| formula | symmetry | case | theory | remark | result |
|---|---|---|---|---|---|
| CaAu2Si2 (calcium gold silicide) | I4/mmm | r2SCAN-relaxed structure | LAK + Boltzmann transport with a constant mean free path | not checked against measurements | transverse orbital magnetoresistance Δρ/ρ (averaged over three axes, with field times mean free path at 100 T nm) 0.54 %; transverse orbital magnetoresistance Δρ/ρ (averaged over three axes, with field times mean free path at 1000 T nm) 19 %; longitudinal orbital magnetoresistance Δρ/ρ (averaged over three axes, with field times mean free path at 100 T nm) 0.25 %; longitudinal orbital magnetoresistance Δρ/ρ (averaged over three axes, with field times mean free path at 1000 T nm) 11 % |
| gaseous Ta(tBu)F4 | - | name: (tert-butyl)tetrafluorotantalum | ωB97M-V without VV10//ωB97X-D3(BJ) | - | dipole moment 2.78 D |
| CH3C(O)CC(CH)O adsorbed on the Ir(211) surface | - | - | optB88-vdW//rev-vdW-DF2 | the same calculation in rev-vdW-DF2 missed its lab check | formation energy (against CH4(g), H2O(g) and H2(g)) 4.72 eV |
| thermal ALD of CoSi2 on Si-terminated CoSi2(111) from CoCp(CO)2, then SiH4, then H2 | - | doses: 10 Pa for 2 s then 100 Pa for 10 s then 100 Pa for 10 s, with 5 s purges | a mean-field microkinetic model on rev-vdW-DF2 (worse than guessing on published processes) | this model missed its lab check; growth from the precursor alone may be false; the model has no sink for the precursor's carbon, so any that stays limits growth; rests on which adsorbates are assumed to crowd each other; the precursor may go on decomposing, so the real window may end far lower; the film may be impure | lowest temperature of the ALD window (scanned from 50 to 400 °C) 300 °C |
| reaction Rh(cod)(Cp)* → Rh(cyclo[CH2CH2CHCHCH2CHCHCH])(Cp)* + H* on Rh(111) precovered with 1.3 (Cp) per nm² | - | 1.57 nm² cell, cod: 1,5-cyclooctadiene | r²SCAN+rVV10//rev-vdW-DF2 | the same calculation in rev-vdW-DF2 missed its lab check on clean surfaces' barriers; the slab's lower magnetic state isn't used | activation barrier from the adsorbed reactant 0.76 eV; energy of the transition state less that on the clean surface, both relative to the gas 0.25 eV |
| amorphous InGaZnO4 | - | Zn atom (bonded to 3 O; to 4 O without the defect; 2.38 Å from the defect) at interstitial H (charge -1; as a hydroxyl; nearest metals Zn at 2.4 Å, Ga at 2.4 Å, Zn at 2.5 Å, In at 2.7 Å and In at 2.8 Å) | LAK on r²SCAN geometries | such values missed their lab check; a learned potential made the glass; metals trap two of the electrons, and in HSE06 such forms are almost never as stable as charge +1 | quadrupole coupling C_Q of ⁶⁷Zn 49.0 MHz |
| gas-phase ion-pair formation e⁻ + InCl3(NCMe) → InCl3⁻ + MeCN⁺ + e⁻ | - | NCMe: acetonitrile | ωB97M-V//ωB97X-D3(BJ) | not checked against measurements | thermochemical threshold energy at 0 K 10.38 eV |
| a free-standing (101) film of 6 cation layers cut from tetragonal (P42/nmc) HfO2 | - | indexed on a 3.6 × 3.6 × 5.2 Å cell, bare, doped with 1 Ce for Hf per 45 Å² cell, dopants in the outermost cation layer | r²SCAN+rVV10 | not checked against measurements; the doped film is only metastable | solution energy (taking up fluorite CeO2 and giving off monoclinic HfO2) -0.811 eV per Ce; change on doping in the vacuum-level step (face near the dopants minus far face) -0.43 eV |
| an isolated pair of neutral Ga and Cd atoms | - | lowest electronic state found, relative to the separate atoms | scalar-relativistic PBE0 | not checked against measurements | interaction energy (0.7 Å apart) 689.3 eV; interaction energy (0.8 Å apart) 425.5 eV; interaction energy (0.9 Å apart) 270.0 eV; interaction energy (1 Å apart) 171.3 eV; interaction energy (1.1 Å apart) 107.3 eV; interaction energy (1.2 Å apart) 67.94 eV |
| an isolated pair of neutral N and Ba atoms | - | lowest electronic state found, relative to the separate atoms | scalar-relativistic Hartree-Fock | not checked against measurements | interaction energy (0.5 Å apart) 793.3 eV; interaction energy (0.6 Å apart) 456.3 eV; interaction energy (0.7 Å apart) 280.4 eV; interaction energy (0.8 Å apart) 178.8 eV; interaction energy (0.9 Å apart) 113.2 eV; interaction energy (1 Å apart) 70.17 eV |
| ScAl7N8 | Cm | C on N's site, an ordered alloy, on the 4b site with 3 Al + 1 Sc neighbours at a mean 1.91 Å | G₀W₀@r²SCAN + r²SCAN relaxation energies | a charge may not be stable; an unsure finite-size correction; the carriers may be the host's own; the host's gap may be too narrow; not converged with the cell's size; not checked against measurements | transition level above valence band (+5/+4) 0.41 eV |
| Si0.5Ge0.5(100)-(2×1), with one H on each dimer atom | - | etch step (*Ge)(*GeH)(*Si)SiH + H2O2(g) → (*Ge)(*Si)SiH(OH) + *GeH(OH) (H2O2 breaking the Si-Ge dimer bond), at a site where one Si atom starts bonded to H at 1.49, Si at 2.36, Ge at 2.40, Ge at 2.45 Å, 1.22 nm² cell | RPBE//r²SCAN+rVV10 | not checked against measurements; one random arrangement of the alloy | adsorption energy before reaction (negative if bound) 0.10 eV; reaction energy (from the separated reactants to the product) -3.85 eV |
| beta-Si3N4 (0001) with 6.0 OH and 6.0 NH groups per nm² | - | reaction OH* + EtOH → OEt* + H2O (EtOH = ethanol), 1.50 nm² supercell | r²SCAN+rVV10 | the slab has a lower form | H-O distance at the transition state (a bond that the reaction forms) 1.24 Å; Si-O distance at the transition state (a bond that the reaction forms) 1.95 Å; O-H distance at the transition state (a bond that the reaction breaks) 1.15 Å; Si-O distance at the transition state (a bond that the reaction breaks) 1.91 Å; lower bound on the transition state's imaginary frequency 712 cm-1; zero-point correction to the transition-state energy (relative to the separated reactants) -0.05 eV |
| bond-breaking step that turns adsorbed CH2CHCH2 into adsorbed CH2CHCH plus hydrogen adatom on Al/Co-terminated CoAl(110) | - | - | harmonic transition-state theory on rev-vdW-DF2 | this method missed its lab check on barriers | log10 of the forward rate constant in s⁻¹ (200 °C) 8.2; log10 of the forward rate constant in s⁻¹ (300 °C) 9.0; log10 of the forward rate constant in s⁻¹ (400 °C) 9.6; log10 of the backward rate constant in s⁻¹ (300 °C, per site at unit coverages) 7.1 |
| isolated system of two neutral zinc atoms | - | for the lowest-energy unrestricted determinant found | scalar-relativistic r²SCAN | - | expectation value of S² (0.25 Å apart) 2.00; expectation value of S² (0.3 Å apart) 2.00; expectation value of S² (0.35 Å apart) 2.00; expectation value of S² (0.4 Å apart) 2.00; expectation value of S² (0.45 Å apart) 2.00; expectation value of S² (0.5 Å apart) 2.01 |
| polar o-Hf0.5Zr0.5O2 with 3.12% of the cations replaced by Ge | - | zero external stress, one special quasi-random Zr16Hf15GeO64 cell, domain-wall-free switching with interchange of the spacer and polar layers | DFT (r2SCAN) | not checked against measurements; another path to the same state is lower | switching barrier 51.5 meV per formula unit |